Simulation summary

N12 gives ZrY2N3 [I4/mmm, no. 139] a theoretical band gap of 0.00 eV.

DFT-PBEsol predicts that Li4NCl [R-3m, no. 166] ((0001) biaxial strain, ε = +0.5%) has an energy relative to the unstrained cell of 0.209 meV/atom and a mean in-plane stress, positive in tension of 0.565 GPa.

PBE0 predicts that Ga6ScAlO12 [R-3] has a theoretical band gap of 5.45 eV.

DFT-PBEsol predicts that GaNaFr2Cl5F [I4mm, no. 107] (shear strain of +5.4% between the [110] and [001] directions) has an energy relative to the unstrained cell of 3.884 meV/atom and a shear stress of 0.901 GPa.

DSH+SOC predicts that InGa6P7 [R3m] (-1% biaxial strain in the (0001) plane) has a theoretical smallest direct gap of 2.210 eV.

vdW-DF3-opt1 gives In2Al2AsBi3 [P3m1, no. 156] a volume of 32.5 Å³ per atom.

r2SCAN+rVV10 predicts that Al2AsSb [P3m1, no. 156] ((0001) biaxial strain, ε = -0.5%) has a volume of 25.7 Å³ per atom.

SevenNet-l3i5 (machine-learned potential) predicts that CuRb2F5 [P4/mmm, no. 123] (remark: not the ground state) has a bulk modulus of 21 GPa.